{"formula": "HgCdS2", "sg": "P3m1", "case": "on the lattice of HgZnS2", "xc": "PBEsol", "calculated VBM–CBM gap [eV]": 0.33}
{"formula": "La3FeRu2Co6", "sg": "C2/m, no. 12", "xc": "AM05", "remark": "doubtful: it includes the strain energy of another functional's geometry", "mixing energy relative to LaRuCo2 and LaFeCo2 in the R-3m structure [meV/atom]": 2.175}
{"formula": "ordered PbS0.25Se0.25Te0.5", "sg": "Pm, no. 6", "xc": "r2SCAN", "direction-averaged hole mass m_h (harmonic mean) [m_e]": 0.147}
{"formula": "rutile vanadium(IV) oxide", "sg": "P42/mnm, no. 136", "case": "uniaxial strain ε = +1% along [110]", "xc": "LDA", "magnetic moment per atom [μB per atom]": 0.31}
{"formula": "PtAu2Cu9", "sg": "P-3m1, no. 164", "xc": "MACE-MPA-0 (machine-learned potential)", "remark": "without LO-TO splitting", "highest-frequency Γ mode without LO–TO splitting [1/cm]": 210}
{"formula": "A15 Nb3Pt", "sg": "Pm-3n", "xc": "vdW-DF2", "remark": "doubtful: it includes the strain energy of another functional's geometry", "formation enthalpy [eV per atom]": -0.29}
{"formula": "Sc3AlSi2", "sg": "Immm, no. 71", "case": "+3.38% [100]/[010] shear strain", "xc": "r2SCAN+rVV10", "mean density of states in a window of roughly ±0.2 eV centred on E_F [states/eV per atom]": 0.543, "ΔE vs. the undeformed cell [meV/atom]": 7.164, "shear component of the stress tensor [GPa]": 3.643}
{"formula": "Pd2P", "sg": "Fm-3m, no. 225", "xc": "r2SCAN+rVV10", "formation enthalpy [eV per atom]": -0.43}
{"formula": "SrCu2Al", "sg": "C2/m, no. 12", "xc": "PBEsol", "remark": "doubtful: the k-mesh, or the interpolation on it, may be too coarse", "mean density of states in a window of roughly ±0.4 eV centred on E_F [states/eV per atom]": 0.529}
{"formula": "BaCaNb2B8", "sg": "Immm", "xc": "r2SCAN", "formation enthalpy [eV per atom]": -0.42}
{"formula": "Ba2P", "sg": "Fm-3m, no. 225", "xc": "TM", "atomic volume [Å³/atom]": 36.7}
{"formula": "AgAuI2", "sg": "P63/mmc", "xc": "r2SCAN", "electron band mass [m_e]": 0.26}